DFT results

Ti3SiC2 [P63/mmc, no. 194], Mn diffusion via vacancies, on Si's site, paired with a vacancy of Si by PBEsol on r2SCAN geometries → magnetic moment of Mn at the transition state 2.50 Bohr magnetons
CuAl2 [I4/mcm, no. 140], Mn_Cu + C_i defect complex, θ phase structure, 96-site supercell, 2.15 Å apart, sharing 2 host neighbours, C beside 4 Al by r2SCAN meta-GGA (remark: the functionals find different magnetic states) → local magnetic moment on Mn 2.78 Bohr magnetons, local magnetic moment on C 0.01 Bohr magnetons
Mo3Si [Pm-3n, no. 223], migration of the Mn interstitial by PBEsol on r2SCAN geometries → magnetic moment of Mn at the transition state 0 Bohr magnetons